First-principles data

B-tantalum pentoxide, substitutional Ba impurity at the Ta site (Ba<sub>Ta</sub>) | r2SCAN meta-GGA (remark: this charge state isn't settled) | distance between Ba and its nearest neighbor O in the +1 charge state: 2.48 Å | displacement of Ba from the lattice site in charge state +1: 0.96 Å | distance between Ba and its nearest neighbor O in the 0 charge state: 2.43 Å | displacement of Ba from the lattice site in charge state 0: 1.05 Å | distance between Ba and its nearest neighbor O in the -3 charge state: 2.41 Å | displacement of Ba from the lattice site in charge state -3: 0.52 Å
t-zirconia, substitutional Ba impurity at the Zr site (Ba<sub>Zr</sub>) | r2SCAN meta-GGA | distance between Ba and its nearest neighbor O in the 0 charge state: 2.46 Å | displacement of Ba from the lattice site in charge state 0: 0.26 Å
indium gallium zinc oxide [R3m], substitutional Ba impurity at the Ga site (Ba<sub>Ga</sub>) | DD-RSH-CAM | distance between Ba and its nearest neighbor O in the +1 charge state: 2.27 Å | displacement of Ba from the lattice site in charge state +1: 0.78 Å | distance between Ba and its nearest neighbor O in the 0 charge state: 2.33 Å | displacement of Ba from the lattice site in charge state 0: 0.07 Å | distance between Ba and its nearest neighbor O in the -1 charge state: 2.34 Å | displacement of Ba from the lattice site in charge state -1: 0.16 Å
orthorhombic perovskite lead zirconate [Pbam], substitutional Ba impurity at the Pb site (Ba<sub>Pb</sub>), at the 4h position with 8 O nearest neighbours, average bond length 2.73 Å | r2SCAN meta-GGA (remark: this charge state isn't settled) | distance between Ba and its nearest neighbor O in the +1 charge state: 2.65 Å | displacement of Ba from the lattice site in charge state +1: 0.27 Å
alpha-tin monoxide [P4/nmm], substitutional Ba impurity at the Sn site (Ba<sub>Sn</sub>) | HSE06 hybrid DFT | distance between Ba and its nearest neighbor O in the 0 charge state: 2.56 Å | displacement of Ba from the lattice site in charge state 0: 0.29 Å
alpha-alumina [R-3c], substitutional Ba impurity at the Al site (Ba<sub>Al</sub>) | r2SCAN meta-GGA | distance between Ba and its nearest neighbor O in the 0 charge state: 2.20 Å | displacement of Ba from the lattice site in charge state 0: 0.60 Å | distance between Ba and its nearest neighbor O in the -1 charge state: 2.22 Å | displacement of Ba from the lattice site in charge state -1: 0.61 Å
anatase TiO2 [I41/amd], Ba on Ti's site | DD-RSH-CAM | distance between Ba and its nearest neighbor O in the 0 charge state: 2.34 Å | displacement of Ba from the lattice site in charge state 0: 0.88 Å | distance between Ba and its nearest neighbor O in the -2 charge state: 2.29 Å | displacement of Ba from the lattice site in charge state -2: 0.35 Å
wurtzite zinc oxide [P6<sub>3</sub>mc], substitutional Ba impurity at the Zn site (Ba<sub>Zn</sub>) | r2SCAN meta-GGA (remark: this charge state isn't settled) | distance between Ba and its nearest neighbor O in the 0 charge state: 2.42 Å | displacement of Ba from the lattice site in charge state 0: 0.15 Å
bixbyite In2O3 [Ia-3], Ba on In's site, on the 8a site with 6 O neighbours at a mean 2.18 Å | HSE06 hybrid DFT | distance between Ba and its nearest neighbor O in the +3 charge state: 2.42 Å | displacement of Ba from the lattice site in charge state +3: 1.00 Å | distance between Ba and its nearest neighbor O in the 0 charge state: 2.49 Å | displacement of Ba from the lattice site in charge state 0: 0.37 Å | distance between Ba and its nearest neighbor O in the -1 charge state: 2.49 Å | displacement of Ba from the lattice site in charge state -1: 0.40 Å
periclase (magnesium oxide), substitutional Ba impurity at the Mg site (Ba<sub>Mg</sub>) | HSE06 hybrid DFT | distance between Ba and its nearest neighbor O in the +1 charge state: 2.25 Å | displacement of Ba from the lattice site in charge state +1: 0.01 Å | distance between Ba and its nearest neighbor O in the 0 charge state: 2.36 Å | displacement of Ba from the lattice site in charge state 0: 0.00 Å
HfO2 [Pca21], Ba on Hf's site | DD-RSH-CAM | distance between Ba and its nearest neighbor O in the 0 charge state: 2.33 Å | displacement of Ba from the lattice site in charge state 0: 0.21 Å | distance between Ba and its nearest neighbor O in the -1 charge state: 2.33 Å | displacement of Ba from the lattice site in charge state -1: 0.23 Å | distance between Ba and its nearest neighbor O in the -2 charge state: 2.30 Å | displacement of Ba from the lattice site in charge state -2: 0.16 Å
cubic Y2O3 [Ia-3], Ba on Y's site, on the 8a site with 6 O neighbours at a mean 2.28 Å | r2SCAN meta-GGA | distance between Ba and its nearest neighbor O in the 0 charge state: 2.55 Å | displacement of Ba from the lattice site in charge state 0: 0.06 Å